Ag2CdP2S6 [C2/c]
functional: HSE06 hybrid DFT
calculated layer band gap: 3.15 eV

hexagonal La₂O₃, Hᵢ-V(La) pair
functional: HSE06 hybrid DFT
net spin moment (charge -2): 0 μB
net spin moment (charge -4): 0 μB

pseudowollastonite-type SrSiO₃, single Si ↔ Sr site swap, charge: 0
functional: r2SCAN meta-GGA
remark: ends as another defect, in which an exchanged atom lies far from the site that it was given
energy to exchange two nearby atoms: 7.18 eV

Sr₂CaBN₃ [P4/mmm], C(N) center, Wyck. 2h, x/a = 0.5, y/b = 0.5, z/c = 0.34, allowed chemical potentials that minimize the defect's E_f
functional: r²SCAN with HSE06 band edges
formation energy with Fermi level in mid gap: 1.38 eV

rhombohedral LaAlO₃ [R3̄c], Hf(Al)-F(O) pair
functional: HSE06 hybrid DFT
binding energy (positive if they attract) (F_O(+1) + Hf_Al(+1) → F_O–Hf_Al(+2)): -0.57 eV

PrCuIn(101̄0) surface [P6̄2m], terminated by Pr over Cu
functional: r2SCAN meta-GGA
work function: 2.92 eV

BaAgSeI [R3̄m]
functional: r²SCAN+rVV10
layer thickness between outermost nuclei: 11.40 Å
layer strain when freed: 0.0 %
layer spacing in the crystal: 14.73 Å
shortest contact between layers: 4.30 Å

Ruddlesden-Popper Rb₂CdCl₄, Clᵢ center
functional: r²SCAN+rVV10 with HSE06 band edges
emission width at 300 K (electron capture at charge 0): 0.76 eV